Within DFT (PBEsol), the V(W)[0] defect in WMnFe4 [F-43m] (24-site supercell) (remark: doubtful: two programs disagree under PBEsol) is found to have a total magnetization of the cell of 38.27 Bohr magnetons. The Lu(Sn) defect in columbite-type tin dioxide (x_Lu = 25%) was studied in TASK, where its total magnetization of the cell equals 1 Bohr magnetons and its maximum site-projected spin moment equals 0.226 Bohr magnetons. Within r²SCAN+rVV10, the Sr(La) defect in LaNi2O4 [C2/c] (1 in every 4 substituted) is found to have a total magnetization of the cell of 5 Bohr magnetons and a maximum site-projected spin moment of 0.710 Bohr magnetons. Within SCAN+rVV10, the Sn(Bi) defect in CsNaTlBi [R3m] (1 in every 8 substituted) (remark: doubtful: the moment doesn't fit the electron count, so bands are partly filled on this k-mesh) is found to have a total magnetization of the cell of 0.781 Bohr magnetons and a maximum site-projected spin moment of 0.133 Bohr magnetons. Within DFT-LDA, the V(Sr)[0] defect in SrZnC2N4 [P21/m] (32-site supercell) (remark: doubtful) is found to have a total magnetization of the cell of 0.228 Bohr magnetons and a maximum site-projected spin moment of 0.073 Bohr magnetons. Within AM05, Ta substituting for Cu (site 1 of 2) in kesterite Cu2ZnGeS4 [I-4] (1 in 10) (remark: doubtful: the moment doesn't fit the electron count, so bands are partly filled on this k-mesh) is found to have a total magnetization of the cell of 0.604 Bohr magnetons and a maximum site-projected spin moment of 0.448 Bohr magnetons. The As(S) defect in magnesium sulfide [P42/mnm] (1 in every 16 substituted) was studied in r²SCAN+rVV10, where its total magnetization of the cell equals 1 Bohr magnetons and its maximum site-projected spin moment equals 0.346 Bohr magnetons. Within r²SCAN+D3(BJ)-ATM, the V(Sc)[0] defect (site 2 of 3) in YSc5N6 [P4/mmm] (48-site supercell) (remark: doubtful: the moment doesn't fit the electron count, so bands are partly filled on this k-mesh) is found to have a total magnetization of the cell of 1.341 Bohr magnetons and a maximum site-projected spin moment of 0.229 Bohr magnetons.